formula	space group	functional	remark	reaction exothermicity with solid magnesium [eV atom⁻¹]
hexagonal Br1 N1 Sc2	P6₃/mmc, hexagonal	DFT (r2SCAN)	the crystal is unstable	2.66